DFT results

r2SCAN run on CrHf3S6 (R-3, No. 148) finished: plasma frequency = 2.27 eV, rms Fermi velocity = 3.85 ×10⁵ m/s, resistivity times mean free path = 39.7 ×10⁻¹⁶ Ω m², lowest plasma frequency = 0.59 eV, highest plasma frequency = 2.75 eV, resistivity times mean free path along best axis = 27.2 ×10⁻¹⁶ Ω m²
r2SCAN run on molybdenum iron boride (Mo2FeB2) (P4/mbm, No. 127) finished: plasma frequency = 3.95 eV, rms Fermi velocity = 4.07 ×10⁵ m/s, resistivity times mean free path = 13.7 ×10⁻¹⁶ Ω m², lowest plasma frequency = 3.87 eV, highest plasma frequency = 3.99 eV, resistivity times mean free path along best axis = 13.2 ×10⁻¹⁶ Ω m²
r2SCAN run on Cu4InAl (F-43m, No. 216) finished: plasma frequency = 6.24 eV, rms Fermi velocity = 9.31 ×10⁵ m/s, resistivity times mean free path = 12.4 ×10⁻¹⁶ Ω m²
r2SCAN run on Sc8P3Se4 (C2/m) finished: plasma frequency = 2.81 eV, rms Fermi velocity = 3.63 ×10⁵ m/s, resistivity times mean free path = 25.1 ×10⁻¹⁶ Ω m², lowest plasma frequency = 2.60 eV, highest plasma frequency = 3.06 eV, resistivity times mean free path along best axis = 21.9 ×10⁻¹⁶ Ω m²